{"compound": "AsPO5", "space_group": "P2_12_12_1, No. 19", "system": "(010) face, top layer O, then O and As, from the bulk band edges", "method": "HSE06", "conduction band minimum below the vacuum level [eV]": 6.56}
{"compound": "SnK2Br6", "space_group": "P4/mnc, No. 128", "system": "(100) face, top layer half a layer of Br, then half a layer of Br and K2SnBr2, from the bulk band edges", "method": "r2SCAN+rVV10", "conduction band minimum below the vacuum level [eV]": 5.19}
{"compound": "ordered AgAlSe1.5S0.5", "space_group": "C2, No. 5", "system": "(110) face, top layer Se, then Al, from the bulk band edges", "method": "r2SCAN", "conduction band minimum below the vacuum level [eV]": 4.22}
{"compound": "HgAgPS4", "space_group": "Pc, No. 7", "system": "(10-1) face, top layer S, then 2 S, from the bulk band edges", "method": "r2SCAN", "conduction band minimum below the vacuum level [eV]": 4.61}
{"compound": "6H-ZnS", "space_group": "P63mc", "system": "(21-30) surface, ending in half a plane of ZnS over ZnS, from the bulk band edges", "method": "HSE06", "conduction band minimum below the vacuum level [eV]": 3.40, "experimental value": "ZnS (zincblende, F-43m): electron affinity = 3.9 eV"}
{"compound": "MgSe", "space_group": "R3m, No. 160", "system": "(10-14) face, top layer Mg, then Se, from the bulk band edges", "method": "r2SCAN+rVV10", "conduction band minimum below the vacuum level [eV]": 3.47}
{"compound": "Al2WO6", "space_group": "P-31m", "system": "(11-20) surface, ending in 3 O over Al2W, from the bulk band edges", "method": "r2SCAN", "conduction band minimum below the vacuum level [eV]": 5.23}
{"compound": "NaHSeO4", "space_group": "P2_1/c, No. 14", "system": "(10-2) face, top layer half a layer of O, then H, from the bulk band edges", "method": "HSE06", "conduction band minimum below the vacuum level [eV]": 3.48}